First-principles data

[r2SCAN+rVV10] BaSn3S4 in Pm: bandgap pressure coefficient αP = -47.5 meV/GPa, computed dE_g/d ln V = 1.83 eV, computed derivative of the smallest direct gap with respect to ln V = 1.43 eV, B = 38.5 GPa
[r2SCAN+U] orthorhombic AgF8GaNi2 in Cmmm: bandgap pressure coefficient αP = -1.7 meV/GPa, computed dE_g/d ln V = 0.18 eV, computed derivative of the smallest direct gap with respect to ln V = -0.31 eV, log-log slope of magnetic moment versus volume = 0.02, B = 107 GPa
[DFT-r2SCAN] monoclinic O8SmTlW2 in C2/c (remark: 4f levels left out): bandgap pressure coefficient αP = -58.9 meV/GPa, computed dE_g/d ln V = 5.97 eV, computed derivative of the smallest direct gap with respect to ln V = 5.60 eV, B = 101 GPa
[r2SCAN+rVV10] monoclinic Ca4I5P in C2/m: bandgap pressure coefficient αP = -77.7 meV/GPa, computed dE_g/d ln V = 1.84 eV, computed derivative of the smallest direct gap with respect to ln V = 1.72 eV, B = 23.7 GPa
[DFT-r2SCAN] orthorhombic AlCa2InS5 in Cmc21: bandgap pressure coefficient αP = 28.6 meV/GPa, computed dE_g/d ln V = -1.34 eV, computed derivative of the smallest direct gap with respect to ln V = -3.18 eV, B = 46.8 GPa
[DFT-r2SCAN] Pr3ReO7 in Cmcm (remark: 4f levels left out; 4f moments left out): bandgap pressure coefficient αP = -1.7 meV/GPa, computed dE_g/d ln V = 0.22 eV, computed derivative of the smallest direct gap with respect to ln V = 0.07 eV, log-log slope of magnetic moment versus volume = 0.30, B = 134 GPa
[r2SCAN+rVV10] tetragonal Rb10SSe4 in I4/m: bandgap pressure coefficient αP = 105 meV/GPa, computed dE_g/d ln V = -1.77 eV, computed derivative of the smallest direct gap with respect to ln V = -1.89 eV, B = 16.8 GPa
[DFT-r2SCAN] SrCu2(BO3)2 in I-42m: bandgap pressure coefficient αP = 9.1 meV/GPa, computed dE_g/d ln V = -0.56 eV, computed derivative of the smallest direct gap with respect to ln V = -0.56 eV, log-log slope of magnetic moment versus volume = 0.03, B = 60.9 GPa